Computed values

G0W0 with the Bethe-Salpeter equation (from r2SCAN) gives VO(PO4) (space group C2) an energy of the lowest direct exciton by G0W0 and the Bethe-Salpeter equation of 2.80 eV and a calculated binding energy of the exciton that the optical gap counts of 0.97 eV.
G0W0 with the Wannier-Mott model (from r2SCAN) gives Rb2PtC2 (space group P-3m1) an energy of the lowest direct exciton by G0W0 and the Bethe-Salpeter equation of 1.94 eV.
G0W0 with the Wannier-Mott model (from r2SCAN) predicts that wurtzite ZnSe has an energy of the lowest direct exciton by G0W0 and the Bethe-Salpeter equation of 2.74 eV.
G0W0 with the Bethe-Salpeter equation (from r2SCAN) gives rhombohedral Ba4S3Cl2 (space group R-3m, rhombohedral) an energy of the lowest direct exciton by G0W0 and the Bethe-Salpeter equation of 4.01 eV and a calculated binding energy of the exciton that the optical gap counts of 0.57 eV.
G0W0 with the Bethe-Salpeter equation (from r2SCAN) predicts that Cs3AlO3 (space group C2/m) has an energy of the lowest direct exciton by G0W0 and the Bethe-Salpeter equation of 4.58 eV and a calculated binding energy of the exciton that the optical gap counts of 0.66 eV.
G0W0 with the Bethe-Salpeter equation (from r2SCAN) gives KScS2 (space group R-3m) an energy of the lowest direct exciton by G0W0 and the Bethe-Salpeter equation of 3.88 eV and a calculated binding energy of the exciton that the optical gap counts of 0.54 eV.
G0W0 with the Bethe-Salpeter equation (from r2SCAN) predicts that trigonal Na3Nb3O6(BO3)2 (space group P31m, trigonal) has an energy of the lowest direct exciton by G0W0 and the Bethe-Salpeter equation of 4.44 eV and a calculated binding energy of the exciton that the optical gap counts of 0.58 eV.
G0W0 with the Bethe-Salpeter equation (from r2SCAN) predicts that monoclinic CsB3O5 (space group Cc, monoclinic) has an energy of the lowest direct exciton by G0W0 and the Bethe-Salpeter equation of 7.27 eV and a calculated binding energy of the exciton that the optical gap counts of 1.38 eV.
G0W0 with the Bethe-Salpeter equation (from r2SCAN) predicts that cubic CsSrCl3 (space group Pm-3m, cubic) has an energy of the lowest direct exciton by G0W0 and the Bethe-Salpeter equation of 7.49 eV and a calculated binding energy of the exciton that the optical gap counts of 0.91 eV.
G0W0 with the Bethe-Salpeter equation (from r2SCAN) predicts that double perovskite K2NaAlH6 has an energy of the lowest direct exciton by G0W0 and the Bethe-Salpeter equation of 4.98 eV and a calculated binding energy of the exciton that the optical gap counts of 0.63 eV.
G0W0 with the Bethe-Salpeter equation (from r2SCAN) predicts that monoclinic LiBePO4 (space group Pc, monoclinic) has an energy of the lowest direct exciton by G0W0 and the Bethe-Salpeter equation of 9.18 eV and a calculated binding energy of the exciton that the optical gap counts of 1.12 eV.
G0W0 with the Bethe-Salpeter equation (from r2SCAN) gives monoclinic CaSnSiO5 (space group C2/c, monoclinic) an energy of the lowest direct exciton by G0W0 and the Bethe-Salpeter equation of 5.87 eV and a calculated binding energy of the exciton that the optical gap counts of 0.57 eV.
G0W0 with the Wannier-Mott model (from r2SCAN) gives hexagonal BaCaAsH (space group P-6m2, hexagonal) an energy of the lowest direct exciton by G0W0 and the Bethe-Salpeter equation of 2.25 eV.
G0W0 with the Bethe-Salpeter equation (from r2SCAN) gives rhombohedral Cs2NaInH6 (space group R-3m, rhombohedral) an energy of the lowest direct exciton by G0W0 and the Bethe-Salpeter equation of 3.45 eV and a calculated binding energy of the exciton that the optical gap counts of 0.40 eV.
G0W0 with the Bethe-Salpeter equation (from r2SCAN) predicts that orthorhombic Cs2LiNbS4 (space group Fddd, orthorhombic) has an energy of the lowest direct exciton by G0W0 and the Bethe-Salpeter equation of 2.92 eV and a binding energy of the lowest singlet exciton on G0W0's levels of 1.34 eV.
G0W0 with the Bethe-Salpeter equation (from r2SCAN) gives monoclinic LiAl(SO4)2 (space group C2/m, monoclinic) an energy of the lowest direct exciton by G0W0 and the Bethe-Salpeter equation of 8.77 eV and a calculated binding energy of the exciton that the optical gap counts of 1.36 eV.
G0W0 with the Wannier-Mott model (from r2SCAN) gives LuGaN2 (space group P3m1) an energy of the lowest direct exciton by G0W0 and the Bethe-Salpeter equation of 2.90 eV.
G0W0 with the Bethe-Salpeter equation (from r2SCAN) predicts that SrB2O3F2 (space group P31m) has an energy of the lowest direct exciton by G0W0 and the Bethe-Salpeter equation of 10.07 eV and a calculated binding energy of the exciton that the optical gap counts of 0.88 eV.
G0W0 with the Bethe-Salpeter equation (from r2SCAN) gives cubic NaBa2TcH6 (space group Fm-3m, cubic) an energy of the lowest direct exciton by G0W0 and the Bethe-Salpeter equation of 1.71 eV and a calculated binding energy of the exciton that the optical gap counts of 0.74 eV.
G0W0 with the Bethe-Salpeter equation (from r2SCAN) gives zircon-type ZrSiO4 an energy of the lowest direct exciton by G0W0 and the Bethe-Salpeter equation of 6.53 eV and a calculated binding energy of the exciton that the optical gap counts of 1.06 eV.
G0W0 with the Wannier-Mott model (from r2SCAN) predicts that alpha-TiNBr (space group Pmmn, orthorhombic) has an energy of the lowest direct exciton by G0W0 and the Bethe-Salpeter equation of 1.45 eV.
G0W0 with the Bethe-Salpeter equation (from r2SCAN) predicts that monoclinic Ca3P3N7 (space group P2/c, monoclinic) has an energy of the lowest direct exciton by G0W0 and the Bethe-Salpeter equation of 5.05 eV and a calculated binding energy of the exciton that the optical gap counts of 0.53 eV.
G0W0 with the Bethe-Salpeter equation (from r2SCAN) gives KLaTi2O6 (space group P4/mmm) an energy of the lowest direct exciton by G0W0 and the Bethe-Salpeter equation of 3.56 eV and a calculated binding energy of the exciton that the optical gap counts of 0.22 eV.
G0W0 with the Bethe-Salpeter equation (from r2SCAN) predicts that orthorhombic BaMgS2 (space group Cmcm, orthorhombic) has an energy of the lowest direct exciton by G0W0 and the Bethe-Salpeter equation of 3.94 eV and a calculated binding energy of the exciton that the optical gap counts of 0.28 eV.
G0W0 with the Bethe-Salpeter equation (from r2SCAN) predicts that monazite-type CaSO4 (space group P21/c) has an energy of the lowest direct exciton by G0W0 and the Bethe-Salpeter equation of 9.04 eV and a calculated binding energy of the exciton that the optical gap counts of 0.91 eV.
G0W0 with the Bethe-Salpeter equation (from r2SCAN) gives orthorhombic Li2(ClO2)(ClO4) (space group Pmn21, orthorhombic) an energy of the lowest direct exciton by G0W0 and the Bethe-Salpeter equation of 4.18 eV and a calculated binding energy of the exciton that the optical gap counts of 3.49 eV.
G0W0 with the Bethe-Salpeter equation (from r2SCAN) gives β-Li3PO4 an energy of the lowest direct exciton by G0W0 and the Bethe-Salpeter equation of 8.73 eV and a calculated binding energy of the exciton that the optical gap counts of 1.29 eV.
G0W0 with the Bethe-Salpeter equation (from r2SCAN) predicts that NaAg2TaTe4 (space group P-42m) has an energy of the lowest direct exciton by G0W0 and the Bethe-Salpeter equation of 1.95 eV and a calculated binding energy of the exciton that the optical gap counts of 0.43 eV.
G0W0 with the Bethe-Salpeter equation (from r2SCAN) predicts that trigonal BaBi2O6 (space group P-31m, trigonal) has an energy of the lowest direct exciton by G0W0 and the Bethe-Salpeter equation of 2.79 eV and a calculated binding energy of the exciton that the optical gap counts of 0.46 eV.